First-principles data

According to DFT-r2SCAN, a Sc-for-Y substitution in ThSi2-type YSi2 (I41/amd) (1-in-10 replacement) has a unit-cell edge length a of 3.920 Å, a c-axis lattice parameter of 14.83 Å, a ⟨d_NN⟩ (dopant site, 12-fold coordination) of 3.036 Å and a ΔV_atom/V_atom of -0.654 %. At the HSEsol level, a 2D sheet of tantalum manganese sulfide (TaMn2S6) shows a largest atomic spin magnetic moment of 3.079 μ_B. According to DFT-HSE06, a neutral In monovacancy in rhombohedral tin indium gold sulfide (Sn2In3AuS8) (R3m) (simulation box of 28 atoms) has an average DOS within approximately ±0.4 eV of the Fermi level of 0.122 states/eV per atom. At the DFT-PBEsol level, a neutral Se monovacancy (next to 1 Ag, 1 Mn and 2 Sn) in orthorhombic silver manganese tin selenide (AgMnSnSe4) (Imma) (28-atom cell, μ_i = μ_i(pure element)) shows an E_form of 1.79 eV. According to BLYP, the (110) facet of tetragonal TaCo5Al4 intermetallic (P4/mmm) (7.9 Å thick layer) (remark: doubtful: it includes the strain energy of another functional's geometry) has a surface energy per unit area of 1.68 J m-2. At the DFT-HSE06 level, Pd6CuBi (P4/mmm) shows an average DOS within approximately ±0.4 eV of the Fermi level of 0.590 states/eV per atom. At the PBEsol+D3 level, monoclinic InAgSe2O8 (C2/m) shows a CBM effective mass of 0.42 m₀. According to DFT-PBEsol, the (001) facet of monoclinic Mg3PdIn intermetallic (C2/m) (8.7 Å thick layer) has a surface energy per unit area of 0.80 J m-2. At the DFT-r2SCAN level, a neutral interstitial H atom in rhombohedral potassium sodium copper phosphide (KNa2Cu3P2) (R-3m) (32-atom cell, μ_i = μ_i(pure element)) shows an E_form of 0.78 eV. According to SG4, the (001) facet of monoclinic magnesium iridium oxide (MgIrO4) (P21/c) (7.5 Å thick layer) has an average DOS within approximately ±0.2 eV of the Fermi level of 0.738 states/eV per atom. According to DFT-PBEsol, hexagonal MgScGa intermetallic (P63/mmc) has an average DOS within approximately ±0.2 eV of the Fermi level of 0.244 states/eV per atom, a VRH shear modulus G of 49.45 GPa, a Young's modulus E in the Hill approximation of 119.9 GPa, a C11 of 143.7 GPa, a C12 of 50.63 GPa and a C13 of 19.36 GPa. At the DD-RSH-CAM level, C substituting for N (next to 2 Sc and 4 Y) in Y3Sc2InN6 (P2/m) (1 in 12) (remark: doubtful) shows a net magnetic moment of the simulation cell (spin only) of 0.250 μ_B and a largest atomic spin magnetic moment of 0.120 μ_B. According to vdW-DF2, a Ca-for-K substitution (site 2 of 2) in monoclinic Cu2K2GeS4 (P2/c) (1-in-8 replacement) (remark: doubtful: it includes the strain energy of another functional's geometry) has an energy of substitution of -0.43 eV. At the r²SCAN+rVV10+SOC level, rhombohedral Al4GaN2As3 (R3m) (remark: doubtful: it includes the strain energy of another functional's geometry) shows a formation energy of -0.48 eV per atom. At the DFT-r2SCAN level, neutral antisite Mg on the Ni sublattice in monoclinic magnesium nickel fluoride (MgNiF5) (C2/c) (simulation box of 28 atoms) (remark: not the ground state) shows an average outward displacement of the defect's nearest neighbors of 0.077 Å and a maximum displacement of a host atom from its unrelaxed position of 0.263 Å. According to DFT-r2SCAN, Ru substituting for Mn in Heusler MnCo2Si (Fm-3m) (1 in 8) has a unit-cell edge length a of 5.612 Å, a ⟨d_NN⟩ (dopant site, 8-fold coordination) of 2.439 Å and a ΔV_atom/V_atom of 1.540 %. At the DFT-r2SCAN level, the (101) facet of tetragonal Co4Cu intermetallic (I4/m) (8.9 Å thick layer) shows a surface energy per unit area of 2.58 J m-2. According to DFT-r2SCAN, the (001) facet of monoclinic Ca4IrPt intermetallic (C2/c) (7.8 Å thick layer) has an average DOS within approximately ±0.2 eV of the Fermi level of 0.578 states/eV per atom. At the MS-PBEl level, a neutral Sb monovacancy (next to 3 Al and 1 Ga) in monoclinic Al2Ga5As5Sb2 (Cm) (42-atom cell, μ_i = μ_i(pure element)) (remark: doubtful: it includes the strain energy of another functional's geometry) shows an E_form of 2.36 eV. According to DFT-PBEsol, a S-for-Se substitution in monoclinic Cd2MgSeTe2 (C2) (1-in-4 replacement) has a unit-cell edge length a of 7.468 Å, a cell parameter along the b axis of 4.451 Å, a c-axis lattice parameter of 10.09 Å, a ⟨d_NN⟩ (dopant site, 4-fold coordination) of 2.592 Å and a ΔV_atom/V_atom of -0.926 %. According to HISS, a sheet of BaV2F12 (P1) (1 layer) has a conduction band minimum below the vacuum level of 6.70 eV. At the DFT-r2SCAN level, rhombohedral Rh2Co3 intermetallic (R-3m) shows an average volume per atom of 12.3 A^3/atom. At the DFT-r2SCAN level, the trigonal Hg2K2AsSb (11-20) surface (P3m1) (9.3 Å thick layer) shows a conduction band minimum below the vacuum level of 2.92 eV. According to DFT-HSE06, the (100) surface of Ag4Cu (P4/nmm) (7.1 Å film) has an E_vac − E_F of 4.09 eV. According to DFT-r2SCAN, the (110) facet of tetragonal TaNbMoMn intermetallic (P4mm) (8.8 Å thick layer) (remark: doubtful: the cells may be in different spin or electronic states, so their differences needn't come from the stated change) has a surface energy per unit area of 2.81 J m-2. At the DFT-r2SCAN level, the (100) surface of Ir2Co (C2/m) (4.7 Å film) shows a net spin moment of 0.96 Bohr magnetons per atom. According to DFT-PBEsol, a slab model of the (100) surface of Ta4Co5 intermetallic (thickness ≈ 12 Å, indexed as {110} in the underlying cubic cell) has a unit-cell edge length a of 3.724 Å, a cell parameter along the b axis of 8.010 Å, an average distance from each atom to its closest neighbor of 2.476 Å and a z_max − z_min of the atomic positions of 11.02 Å. At the TM level, a Ga-for-Al substitution in cubic CoNiCuAl intermetallic (F-43m) (1-in-8 replacement) shows an average DOS within approximately ±0.4 eV of the Fermi level of 0.900 states/eV per atom. At the DFT-HSE06 level, the (0001) facet of trigonal Ta2WCo9 intermetallic (P-3m1) (12.4 Å thick layer) (remark: doubtful: it includes the strain energy of another functional's geometry) shows a surface energy per unit area of 3.06 J m-2. At the DFT (LDA) level, Sr2Ba3CaN2Sb2 (Fmmm) shows an E_mix (ref. SrCa2NSb and SrBa2NSb, both P4/mmm) of 17.15 meV atom⁻¹. According to DFT-PBEsol, the (001) facet of monoclinic sodium lithium iridium oxide (Na2Li2IrO4) (C2/m) (18.0 Å thick layer) has a net spin moment of 0.11 Bohr magnetons per atom. At the DFT-PBEsol level, the (110) facet of tetragonal WPt3Cu2 intermetallic (P4/mmm) (3.9 Å thick layer) shows an average DOS within approximately ±0.2 eV of the Fermi level of 0.846 states/eV per atom.